DFT results

With a mean-field microkinetic model on rev-vdW-DF2 (worse than guessing on published processes), we obtain for two-step (AB) thermal ALD of Mo on single-crystal Mo(110), A = MoOF4, B = CH3CH(CH3)OH (doses: 10 Pa for 2 s then 100 Pa for 10 s, with 5 s purges) (remark: this model missed its lab check; saturation is unsure, as dense layers rebuild the surface; no growth of Mo, with solid MoO2 favoured; that may be false, as this functional puts deposition too far uphill) a net per-cycle Mo growth at 100 °C of 0.00 atoms/nm², a net per-cycle Mo growth at 200 °C of 0.00 atoms/nm², a net per-cycle Mo growth at 300 °C of 0.00 atoms/nm² and a net per-cycle Mo growth at 400 °C of 0.00 atoms/nm².